Computed values

Within r2SCAN+rVV10, a neutral I vacancy (site 1 of 3) in Rb4KI5 [Immm] (30-atom cell) is found to have a net μ<sub>spin</sub> per cell of 1 μB and a maximum local spin moment of 0.025 μB. Within SCAN+rVV10, Mn<sub>Hf</sub> in Th3P4-type Hf<sub>3</sub>N<sub>4</sub> (16.7% Mn) is found to have a net μ<sub>spin</sub> per cell of 3 μB and a maximum local spin moment of 2.698 μB.